CuSrN (space group P42/mmc), temperature: 300 by a constant relaxation time in r²SCAN with spin-orbit coupling → thermopower of the undoped material at room temperature -16 uV/K